{"compound": "InAlPSb", "space_group": "R3m", "system": "(11-20) surface, 6.4 Å film", "method": "HSE06@PBE", "electron affinity χ [eV]": 4.44}
{"compound": "zinc-blende SnGe (110) surface", "system": "H-terminated 4.4 Å slab", "method": "PBEsol", "electron affinity χ [eV]": 3.54}
{"compound": "InGaAsSb (11-20) surface", "space_group": "P3m1", "system": "8.7 Å slab", "method": "PBE+D3", "electron affinity χ [eV]": 3.96}
{"compound": "beta-RuP4 (001) surface", "system": "11.6 Å slab", "method": "LDA", "electron affinity χ [eV]": 5.03}
{"compound": "AlBAs2 (11-20) surface", "space_group": "R3m", "system": "3.7 Å slab", "method": "PBE", "electron affinity χ [eV]": 4.02}
{"compound": "hexagonal Na3Sb (0001) surface", "space_group": "P63/mmc", "system": "4.8 Å slab", "method": "PBE", "electron affinity χ [eV]": 2.21, "experimental value": "Na3Sb (hexagonal, P63/mmc): electron affinity = 2.5 eV (n-type photocathode)"}
{"compound": "CsCl-type CsI (110) surface", "system": "9.9 Å slab", "method": "revPBE+D3", "electron affinity χ [eV]": 1.39, "experimental value": "CsI (Pm-3m): electron affinity = 0.1 eV"}
{"compound": "TiO2-II (010) surface", "space_group": "Pbcn", "system": "5.5 Å slab", "method": "PBE", "electron affinity χ [eV]": 4.62, "experimental value": "TiO2 (phase not stated): electron affinity = 4.1 eV (from conduction band minimum versus vacuum)"}
{"compound": "CdHgSeTe (11-20) surface", "space_group": "P3m1", "system": "8.9 Å slab", "method": "LDA", "electron affinity χ [eV]": 4.69}
{"compound": "vacancy-ordered double perovskite Rb2SnBr6 (111) surface", "space_group": "Fm-3m", "system": "12.7 Å slab", "method": "LDA", "electron affinity χ [eV]": 5.23}
{"compound": "Ga2NAs (110) surface", "space_group": "C2/m", "system": "3.4 Å slab", "method": "PBEsol", "electron affinity χ [eV]": 4.25}
{"compound": "ScTaO4 (100) surface", "space_group": "Cmmm", "system": "13.3 Å slab", "method": "r2SCAN", "electron affinity χ [eV]": 5.69}